Task: estimate the ωB97M-V/C-PCM//B3LYP-D4 result for the aqueous cleavage of the Si-O bond of SiF3-OSi(OH)2F (a cluster model of SiO2) by HF with H3O⁺ (3 further explicit waters, etchant at 1 mol/L, its parts already together, associative path) (remark: this method missed its lab check).
Answer: relative Gibbs energy of TS4 (Si-O bond breaking, 25 °C, separated reactants set to zero) 47.3 kJ mol⁻¹ and relative free energy of the product complex (PC) at 25 °C, with the sum of the isolated reactants set to zero 42.4 kJ mol⁻¹

Q: What does PBE0-D3(BJ)/SMD//B3LYP-D4 give for Si–N bond cleavage in the silicon nitride cluster model Si(NH2)F2-NHSiH3 by HF with HCl in aqueous solution (1 M pre-complexed etchant, +3 explicit H2O, associative route) (remark: this method missed its lab check)?
A: The ΔG‡ of TS4 measured from the separated reactants at 25 °C (Si–N scission and H transfer) is -43.6 kJ mol⁻¹ and the relative free energy of the product complex (PC) at 25 °C, with the sum of the isolated reactants set to zero is -104.4 kJ mol⁻¹.

Task: estimate the PBE0-D3(BJ)/SMD//B3LYP-D4 result for aqueous Al-As scission with H3PO4 as the etching species (Al(OH)2(H2O)-AsH2 cluster for AlAs) (pathway with the entering group first bound to the metal, at 1 M etchant with 3 more explicit waters) (remark: this method missed its lab check; in ωB97M-V/SMD it lies below a neighboring minimum, so is no barrier from that side; includes the metal's uptake of water; the metal may hold too few waters).
Answer: relative Gibbs energy of TS4 (Al-As bond breaking, 25 °C, separated reactants set to zero) -69.3 kJ mol⁻¹

Q: What does LC-ωPBE-D3(BJ)/SMD//B3LYP-D4 give for the aqueous cleavage of the Si-O bond of SiF3-OSiH3 (a cluster model of SiO2) by acid hydrolysis with H3O⁺ (6 further explicit waters, etchant at 1 mol/L, associative path) (remark: this method missed its lab check; no saddle was found, so a constrained structure stands in for it; probably too high, as the hydronium must stay beside the bond)?
A: The relative Gibbs energy of TS4 (Si-O bond breaking, 25 °C, separated reactants set to zero) is 44.8 kJ mol⁻¹.